Simulation summary

Calculations on a C atom (in C5MoO5; bonded to O and Mo, and to N of the surface; C-O 1.35 Å, C-Mo 2.46 Å, C-surface N 1.33 Å) of reacted Mo(CO)6 (split into C5MoO5 (on N and Si) and CO (on N and Si)) on clean (0001) surface of β-Si3N4 (coverage 0.67 per nm²) with HSE06 ΔSCF on r2SCAN+rVV10 geometries (remark: not checked against measurements; the surface is metastable, as it has a lower form; other products may be lower; less sure, as electrons probably drifted into a level that the hole pulls down) yield a C 1s CLS relative to the C bonded to O and Mo in gas-phase molybdenum hexacarbonyl of -1.02 eV.
With PBEsol ΔSCF on r2SCAN+rVV10 geometries, we obtain for a C atom (in C2H6Al; bonded to 3 H and Al; one of 2 alike) of the adsorbed product of the step O-H* + AlMe3 → O-AlMe2* + CH4 on α-quartz SiO2(10-10) (vicinal silanol density 7.6 nm⁻²) (coverage 0.76 per nm²) (remark: not checked against measurements; the product may have lower forms) a C 1s core-electron binding energy shift (ΔCEBE) relative to C attached to 3 H and Al in an isolated Al(CH3)3 molecule of -0.90 eV.
With PBEsol ΔSCF on r2SCAN+rVV10 geometries, we obtain for a C atom (bonded to 3 H and N; one of 8 alike) of intact adsorbed Ti(NMe2)4 on bare amorphous InGaZnO4 (coverage 0.86 per nm²) (remark: not checked against measurements; one small patch, and a learned potential made the glass; at best metastable, as a reacted form is lower) a carbon 1s core-level binding-energy shift relative to C bonded to 3 H and N in gaseous Ti[N(CH3)2]4, mean of 8 atoms of this kind of 0.25 eV.
Calculations on a C atom (in C5H5; bonded to H and 2 C; one of 4 alike) of the adsorbed product of the step Si-H* + CoCp2 → Si-C5H5* + CoH(C5H5) on H/Si(100)-(2×1) (1 ML, one H per dimer atom) (coverage 0.85 per nm²) with HSE06 ΔSCF on r2SCAN+rVV10 geometries (remark: not checked against measurements; the product may have lower forms) yield a shift in C 1s core ionisation energy relative to carbon attached to 4 H in CH4 gas of -2.05 eV.
With PBEsol ΔSCF on r2SCAN+rVV10 geometries, we obtain for a C atom (in a molecule with no bond to the surface; bonded to 3 H and C; one of 6 alike) of intact adsorbed SiH2(NHtBu)2 on hydroxylated α-Al2O3(0001) termination with 15.3 μ-OH/nm² (coverage 0.73 per nm²) (remark: not checked against measurements) a core-level C 1s binding-energy shift (relative to C bonded to 3 H and C in gaseous SiH2(NHtBu)2) of -0.77 eV.
With PBEsol ΔSCF on r2SCAN+rVV10 geometries, we obtain for a C atom (bonded to 3 H and Si; C-Si 1.89 Å) of intact adsorbed SiMe3(NEt2) on Ru(0001)-(2×2) with 0.25 ML of O in hcp sites (coverage 0.99 per nm²) (remark: not checked against measurements) a core-level C 1s binding-energy shift (relative to C bonded to 3 H and Si in gaseous SiMe3(NEt2), after adding the adsorbate-free surface's work function) of -0.72 eV.
With r2SCAN ΔSCF on r2SCAN+rVV10 geometries, we obtain for a C atom (in C4H12NSi; bonded to 3 H and N; 2.5 Å above the adsorbate-free surface's top heavy atom) of reacted SiMe2(NMe2)2 (split into C4H12NSi (on Ga and O) and C2H6N (on Ga)) on bare β-Ga2O3(010) (coverage 0.73 per nm²) (remark: not checked against measurements; the surface is metastable, as it has a lower form; other products may be lower) a carbon 1s core-level shift (CLS) vs. the C atom with 3 H and one N as nearest neighbours in the free SiMe2(NMe2)2 molecule of 1.05 eV, a ΔBE_initial(C 1s) vs. C bonded to 3 H and N in SiMe2(NMe2)2(g) of 2.13 eV and a final-state screening contribution to the C 1s core-level shift vs C bound to 3 H and one N in gaseous bis(dimethylamino)dimethylsilane of -1.08 eV.
With RPBE ΔSCF on r2SCAN+rVV10 geometries, we obtain for a C atom (in C12H30HfN3; bonded to 3 H and C; one of 6 alike) of reacted Hf(NEt2)4 (split into C12H30HfN3 (on O) and C4H10N (on Mo)) on Mo(110)-(2×1) with 0.5 ML of O in threefold hollow sites (coverage 0.55 per nm²) (remark: not checked against measurements; other products may be lower) a core-level C 1s binding-energy shift (relative to C bonded to 3 H and C in gaseous Hf(NEt2)4, after adding the adsorbate-free surface's work function) of -0.43 eV.
With HSE06 ΔSCF on r2SCAN+rVV10 geometries, we obtain for a C atom (bonded to O and Co; one of 6 alike) of intact adsorbed dicobalt hexacarbonyl tert-butylacetylene on hydroxylated monoclinic ZrO2(-111), with 4.5 bridging OH per nm² (coverage 0.75 per nm²) (remark: not checked against measurements; at best metastable, as a reacted form is lower; less sure, as electrons probably drifted into a level that the hole pulls down) a core-level C 1s binding-energy shift (relative to C bonded to O and Co in gaseous CCTBA, a mean over 6 such atoms) of -0.64 eV.
With r2SCAN ΔSCF, we obtain for the Al–B complex (Al(Si)–B(Si)) in 4H-carborundum (4H polytype, charge 0, on the Si site with 4 C at 1.88 to 1.89 Å and the Si site with 4 C at 1.89 to 1.90 Å, atom: C with 1 B at 1.60 Å, 2 Si at 1.88 Å and 1 Al at 2.05 Å, 1.6 Å from the defect) (remark: such values missed their lab check; less sure, as charge may have moved towards the hole) a C 1s binding energy shift with respect to the corresponding site in the pristine bulk of -0.48 eV, a C 1s core-level binding energy shift relative to the average over C sites in the perfect crystal of -0.50 eV and a screening contribution to the C 1s binding-energy shift with respect to the corresponding site in the pristine crystal of -0.43 eV.
With r2SCAN ΔSCF on r2SCAN+rVV10 geometries, we obtain for a C atom (bonded to 3 H and C; one of 9 alike) of intact adsorbed Ta(NtBu)(NEt2)3 on bare Ir(111) (coverage 0.63 per nm²) (remark: not checked against measurements; a charge-transfer final state, so the main line may lie higher) a core-level C 1s binding-energy shift (relative to C bonded to 3 H and C in gaseous Ta(NtBu)(NEt2)3, a mean over 9 such atoms, after adding the adsorbate-free surface's work function) of 0.39 eV and a final-state (screening) part of the C 1s shift (relative to C bonded to 3 H and C in gaseous Ta(NtBu)(NEt2)3, a mean over 9 such atoms, after adding the adsorbate-free surface's work function) of -1.61 eV.
With r2SCAN ΔSCF on r2SCAN+rVV10 geometries, we obtain for a C atom (in C2H6InO; bonded to 3 H and C) of the adsorbed product of the step O-InEt2* + H2O → O-InEt(OH)* + C2H6 (earlier: InEt3 binds at O-H and loses Et as C2H6) on (0001) face of wurtzite-structure ZnO after hydroxylation, carrying 5.6 OH bridges per nm² (coverage 0.92 per nm²) (remark: not checked against measurements; the slab has an unscreened polarization field; the product may have lower forms) a core-level C 1s binding-energy shift (relative to C bonded to 3 H and C in gaseous InEt3) of -1.51 eV, an initial-state part of the C 1s shift (relative to C bonded to 3 H and C in gaseous InEt3) of -0.64 eV and a final-state (screening) part of the C 1s shift (relative to C bonded to 3 H and C in gaseous InEt3) of -0.87 eV.
With HSE06 ΔSCF on r2SCAN+rVV10 geometries, we obtain for a C atom (bonded to 3 H and C; one of 2 alike) of intact adsorbed acetylacetone (enol) on InP(110) (clean surface) (coverage 0.68 per nm²) (remark: not checked against measurements) a C 1s binding energy shift referenced to gas-phase 2,4-pentanedione (C bonded to 3 H and C), mean over 2 such atoms of -0.60 eV.
Calculations on a C atom (bonded to N and 3 C) of intact adsorbed tBuNH2 on bare NiSi(010), in the setting Pnma, whose b is the shortest axis (coverage 0.89 per nm²) with PBEsol ΔSCF on r2SCAN+rVV10 geometries (remark: not checked against measurements; the thin slab distorts; the surface is metastable, as it has a lower form; the hole is probably overscreened in this small cell) yield a core-level C 1s binding-energy shift (relative to C bonded to N and 3 C in gaseous tBuNH2, after adding the adsorbate-free surface's work function) of 0.16 eV.
Calculations on a C atom (in a molecule with no bond to the surface; bonded to H and 2 C; one of 2 alike) of intact adsorbed thiophene on non-crystalline HfO2 carrying 6.7 OH per nm² of surface (coverage 0.84 per nm²) with r2SCAN ΔSCF on r2SCAN+rVV10 geometries (remark: not checked against measurements; one small patch, and a learned potential made the glass) yield a core-level C 1s binding-energy shift (relative to C bonded to H and 2 C in gaseous thiophene) of -0.99 eV, an initial-state part of the C 1s shift (relative to C bonded to H and 2 C in gaseous thiophene) of 0.21 eV and a final-state (screening) part of the C 1s shift (relative to C bonded to H and 2 C in gaseous thiophene) of -1.20 eV.
Calculations on a C atom (bonded to 3 H and O; one of 4 alike) of intact adsorbed Si(OMe)4 on bare Cu(111) surface (coverage 1.14 per nm²) with r2SCAN ΔSCF on r2SCAN+rVV10 geometries (remark: not checked against measurements; the hole is probably overscreened in this small cell) yield a core-level C 1s binding-energy shift (relative to C bonded to 3 H and O in gaseous Si(OMe)4, after adding the adsorbate-free surface's work function) of -0.40 eV and a final-state (screening) part of the C 1s shift (relative to C bonded to 3 H and O in gaseous Si(OMe)4, after adding the adsorbate-free surface's work function) of -1.69 eV.
With PBEsol ΔSCF on HSE06 geometries, we obtain for a C atom (bonded to 1 C at 1.55 Å and 3 Si at 1.93 to 1.96 Å; bonded to the added C; 1.1 Å into the 4H-SiC from the interface) at interstitial C (charge 0; 0.9 Å into the 4H-SiC from the interface) in a stack of SiO2 on (1-100)-oriented SiC (4H polytype) (remark: atoms' shifts narrowly missed their lab check; one small model of the interface; includes a wider rearrangement of the stack; atoms move off their sites) a C 1s chemical shift relative to the same atom in the absence of the defect of 0.81 eV, an initial-state term of ΔE_B(C 1s) relative to the same atom in the defect-free model of 0.95 eV and a final-state contribution to the C 1s core-level shift relative to the same atom without the defect of -0.14 eV.
With RPBE ΔSCF on r2SCAN+rVV10 geometries, we obtain for a C atom (bonded to H and 2 C, and to Ni of the surface; one of 4 alike) of intact adsorbed CpH on NiAl(110) (clean surface) (coverage 1.08 per nm²) (remark: not checked against measurements) a core-level C 1s binding-energy shift (relative to C bonded to H and 2 C in gaseous CpH, a mean over 4 such atoms, after adding the adsorbate-free surface's work function) of -1.27 eV.
With RPBE ΔSCF on r2SCAN+rVV10 geometries, we obtain for a C atom (bonded to O and Co, and to Rh of the surface; one of 3 alike) of intact adsorbed Co(CO)3(NO) on bare Rh(111) surface (coverage 1.01 per nm²) (remark: not checked against measurements; at best metastable, as a reacted form is lower) a C 1s BE shift (adsorbate-free surface WF added, ref. C bound to O and Co in Co(CO)3(NO) gas) of -2.87 eV.
Calculations on a C atom (in a molecule with no bond to the surface; bonded to 2 H and 2 C; one of 2 alike) of intact adsorbed Ru(EtCp)2 on MgO(100) (clean surface) (coverage 0.71 per nm²) with PBEsol ΔSCF on r2SCAN+rVV10 geometries (remark: not checked against measurements) yield a core-level C 1s binding-energy shift (relative to C bonded to 2 H and 2 C in gaseous Ru(EtCp)2) of -0.62 eV.
Calculations on a C atom (bonded to 2 H, C and Zn; one of 2 alike) of intact adsorbed ZnEt2 on bare Si0.5Ge0.5(100), with buckled dimers (p(2×2)) (coverage 0.82 per nm²) with r2SCAN ΔSCF on r2SCAN+rVV10 geometries (remark: not checked against measurements; one random arrangement of the alloy; at best metastable, as a reacted form is lower) yield a carbon 1s core-level binding energy shift relative to C with 2 H, C and Zn neighbours in gaseous diethylzinc of -1.62 eV, a ΔBE_initial(C 1s) vs C bonded to 2 H, C and Zn in gas-phase ZnEt2 of 0.22 eV and a final-state (screening) part of the C 1s shift (relative to C bonded to 2 H, C and Zn in gaseous ZnEt2) of -1.84 eV.
Calculations on a C atom (bonded to 2 H and 2 C; one of 2 alike) of intact adsorbed (benzene)(1,3-cyclohexadiene)ruthenium on bare W(110) surface (coverage 0.88 per nm²) with r2SCAN ΔSCF on r2SCAN+rVV10 geometries (remark: not checked against measurements; partly dissociated, with a bond stretched by over 18%) yield a core-level C 1s binding-energy shift (relative to C bonded to 2 H and 2 C in gaseous Ru(C6H6)(chd), after adding the adsorbate-free surface's work function) of 0.21 eV, an initial-state part of the C 1s shift (relative to C bonded to 2 H and 2 C in gaseous Ru(C6H6)(chd), after adding the adsorbate-free surface's work function) of 2.01 eV and a final-state (screening) part of the C 1s shift (relative to C bonded to 2 H and 2 C in gaseous Ru(C6H6)(chd), after adding the adsorbate-free surface's work function) of -1.80 eV.
Calculations on a C atom (in C2H5; bonded to 2 H and C, and to Al of the surface) of reacted GaEt3 (split into C4H10Ga (on Al) and C2H5 (on Al)) on bare Al(111) surface (coverage 0.91 per nm²) with r2SCAN ΔSCF on r2SCAN+rVV10 geometries (remark: not checked against measurements; other products may be lower) yield a core-level C 1s binding-energy shift (relative to C bonded to 2 H, C and Ga in gaseous GaEt3, after adding the adsorbate-free surface's work function) of -2.27 eV, an initial-state part of the C 1s shift (relative to C bonded to 2 H, C and Ga in gaseous GaEt3, after adding the adsorbate-free surface's work function) of 0.02 eV and a final-state (screening) part of the C 1s shift (relative to C bonded to 2 H, C and Ga in gaseous GaEt3, after adding the adsorbate-free surface's work function) of -2.29 eV.
Calculations on a C atom (in C5HF6O2; bonded to 3 F and C; one of 2 alike) of reacted hexafluoroacetylacetone (enol) (split into C5HF6O2 (on Y) and H (on O)) on bare bixbyite Y2O3(111) (coverage 0.52 per nm²) with HSE06 ΔSCF on r2SCAN+rVV10 geometries (remark: not checked against measurements; other products may be lower; less sure, as electrons probably drifted into a level that the hole pulls down) yield a ΔBE(C 1s) relative to the C bonded to 3 F and C in gaseous hfacH, average of 2 such atoms of -0.87 eV.